r2SCAN+rVV10 run on non-polar orthorhombic (Pbcn) Hf0.5Zr0.5O2 with Se on 1.56% of the anion sites, stress-free, one quasi-random Hf16Zr16O63Se cell finished: CN_eff(Se) = 3.9, average bond length of Se = 2.581 Å